Calculated properties

r²SCAN + T-matrix and Boltzmann transport predicts that Mg replacing Si in beta-Si₃N₄ (defects of charge -2, no scattering by free electrons or holes, mean over crystal directions) (remark: this method missed its lab check on dopants that give free carriers; the defect's scattering is probably a little low; this method makes the pure crystal's conductivity far too high) has a lattice thermal conductivity at room temperature for a defect concentration of 1 × 10¹⁷ cm⁻³ of 205 W m-1 K-1, a lattice thermal conductivity at room temperature for a defect concentration of 1 × 10¹⁸ cm⁻³ of 202 W m-1 K-1, a lattice thermal conductivity at room temperature for a defect concentration of 1 × 10¹⁹ cm⁻³ of 179 W m-1 K-1, a κph (T = 300 K, N_def = 1 × 10²⁰ cm⁻³) of 107 W m-1 K-1 and a phonon heat conductivity for 1 × 10²¹ defects per cubic centimeter at room temperature of 44.4 W m-1 K-1.
r²SCAN + T-matrix and Boltzmann transport gives N replacing O in GaInZnO₄ in R3m (1 × 10²⁰ cm⁻³ defects of charge -1 on oxygen sites surrounded by 3 Ga and 1 Zn, ordered structural model, phonon scattering by carriers ignored) (remark: this method missed its lab check on dopants that give free carriers; the defect's scattering is probably a little low; the real, disordered material conducts heat much less well) a lattice thermal conductivity perpendicular to the c axis at room temperature of 26.3 W m-1 K-1 and a κL ∥ c at room temperature of 19.0 W m-1 K-1.
HSE06 (partly with r²SCAN force constants) + T-matrix and Boltzmann transport gives Pd replacing Si in beta-SiC (charge state +2, free-carrier scattering neglected, defect concentration 1 × 10²⁰ cm⁻³) (remark: the same calculation in r2SCAN missed its lab check on dopants that give free carriers; the defect's scattering is probably a little low; may not be converged in the phonon mesh; from a small supercell, whose images affect the defect strongly) a phonon thermal conductivity kph at room temperature for a Casimir length of 20 nm of 30.3 W m-1 K-1, a phonon thermal conductivity kph at room temperature for a Casimir length of 100 nm of 65.8 W m-1 K-1 and a phonon thermal conductivity kph at room temperature for a Casimir length of 1000 nm of 105 W m-1 K-1.
HSE06 (partly with r²SCAN force constants) + T-matrix and Boltzmann transport predicts that P on O's site in monoclinic HfO2 in P21/c (threefold O site, charge +5, P relaxed off the site, like an interstitial beside a vacancy, no free-carrier scattering, 1e20 defects/cm³, averaged over directions) (remark: the same calculation in r2SCAN missed its lab check on dopants that give free carriers; the defect's scattering is probably a little low; the host's anharmonic force constants fit less well than usual) has a κL (300 K, defect IFC perturbation only) of 8.87 W m-1 K-1.
HSE06 (partly with r²SCAN force constants) + T-matrix and Boltzmann transport predicts that P on O's site in beta-Ga2O3 in C2/m (threefold (two tetrahedral Ga neighbors) O site, charge +1, P relaxed off the site, no free-carrier scattering, averaged over directions) (remark: the same calculation in r2SCAN missed its lab check on dopants that give free carriers; the defect's scattering is probably a little low) has a lattice thermal conductivity at room temperature for a defect concentration of 1 × 10¹⁷ cm⁻³ of 16.2 W m-1 K-1, a lattice thermal conductivity at room temperature for a defect concentration of 1 × 10¹⁸ cm⁻³ of 16.2 W m-1 K-1, a lattice thermal conductivity at room temperature for a defect concentration of 1 × 10¹⁹ cm⁻³ of 15.8 W m-1 K-1, a κph (T = 300 K, N_def = 1 × 10²⁰ cm⁻³) of 13.2 W m-1 K-1 and a phonon heat conductivity for 1 × 10²¹ defects per cubic centimeter at room temperature of 7.90 W m-1 K-1.
r²SCAN + T-matrix and Boltzmann transport predicts that Be replacing Al in AlSb in F4̄3m (charge state -1, free-carrier scattering neglected) (remark: this method missed its lab check on dopants that give free carriers; the defect's scattering is probably a little low) has a lattice thermal conductivity at room temperature for a defect concentration of 1 × 10¹⁷ cm⁻³ of 62.8 W m-1 K-1, a lattice thermal conductivity at room temperature for a defect concentration of 1 × 10¹⁸ cm⁻³ of 62.5 W m-1 K-1, a lattice thermal conductivity at room temperature for a defect concentration of 1 × 10¹⁹ cm⁻³ of 60.1 W m-1 K-1, a κph (T = 300 K, N_def = 1 × 10²⁰ cm⁻³) of 46.9 W m-1 K-1 and a phonon heat conductivity for 1 × 10²¹ defects per cubic centimeter at room temperature of 25.5 W m-1 K-1.
r²SCAN + T-matrix and Boltzmann transport gives Pb on Al's site in alpha-Al2O3 in R-3c (charge +1, no free-carrier scattering, 1e20 defects/cm³, averaged over directions) (remark: this method missed its lab check on dopants that give free carriers; may not be converged in the phonon mesh) a LTC at room temperature with the defect modelled solely by its mass difference ΔM of 27.4 W m-1 K-1.
HSE06 (partly with r²SCAN force constants) + T-matrix and Boltzmann transport gives Ga replacing B in c-BAs (neutral, defect concentration 1 × 10²⁰ cm⁻³) (remark: the same calculation in r2SCAN missed its lab check) a phonon thermal conductivity kph at room temperature for a Casimir length of 20 nm of 19.4 W m-1 K-1, a phonon thermal conductivity kph at room temperature for a Casimir length of 100 nm of 53.3 W m-1 K-1 and a phonon thermal conductivity kph at room temperature for a Casimir length of 1000 nm of 110 W m-1 K-1.
PBEsol (partly with r²SCAN force constants) + T-matrix and Boltzmann transport gives O on a lattice site in C in Fd3̄m (charge state -2, free-carrier scattering neglected, defect concentration 1 × 10²⁰ cm⁻³) (remark: the same calculation in r2SCAN missed its lab check on dopants that give free carriers; from a small supercell, whose images affect the defect strongly) a phonon thermal conductivity kph at room temperature for a Casimir length of 20 nm of 62.5 W m-1 K-1, a phonon thermal conductivity kph at room temperature for a Casimir length of 100 nm of 161 W m-1 K-1 and a phonon thermal conductivity kph at room temperature for a Casimir length of 1000 nm of 313 W m-1 K-1.
HSE06 (partly with r²SCAN force constants) + T-matrix and Boltzmann transport gives Cl on N's site in wurtzite AlN in P63mc (charge +2, no free-carrier scattering, 1e20 defects/cm³) (remark: the same calculation in r2SCAN missed its lab check on dopants that give free carriers; the defect's scattering is probably a little low) a lattice thermal conductivity perpendicular to the c axis at room temperature of 171 W m-1 K-1 and a κL ∥ c at room temperature of 161 W m-1 K-1.
r²SCAN + T-matrix and Boltzmann transport gives As on a lattice site in diamond cubic Si in Fd3̄m (charge state +1, free-carrier scattering neglected) (remark: this method missed its lab check on dopants that give free carriers) a lattice thermal conductivity at room temperature for a defect concentration of 1 × 10¹⁷ cm⁻³ of 165 W m-1 K-1, a lattice thermal conductivity at room temperature for a defect concentration of 1 × 10¹⁸ cm⁻³ of 163 W m-1 K-1, a lattice thermal conductivity at room temperature for a defect concentration of 1 × 10¹⁹ cm⁻³ of 150 W m-1 K-1, a κph (T = 300 K, N_def = 1 × 10²⁰ cm⁻³) of 101 W m-1 K-1 and a phonon heat conductivity for 1 × 10²¹ defects per cubic centimeter at room temperature of 42.2 W m-1 K-1.
r²SCAN + T-matrix and Boltzmann transport predicts that Al replacing Si in zincblende GeSi (ordered cell, defect charge -1, scattering by free carriers not included) (remark: this method missed its lab check on dopants that give free carriers; the change in the bonds probably reaches beyond the atoms calculated; the real, disordered material conducts heat much less well) has a lattice thermal conductivity at room temperature for a defect concentration of 1 × 10¹⁷ cm⁻³ of 128 W m-1 K-1, a lattice thermal conductivity at room temperature for a defect concentration of 1 × 10¹⁸ cm⁻³ of 127 W m-1 K-1, a lattice thermal conductivity at room temperature for a defect concentration of 1 × 10¹⁹ cm⁻³ of 123 W m-1 K-1, a κph (T = 300 K, N_def = 1 × 10²⁰ cm⁻³) of 97.5 W m-1 K-1 and a phonon heat conductivity for 1 × 10²¹ defects per cubic centimeter at room temperature of 48.7 W m-1 K-1.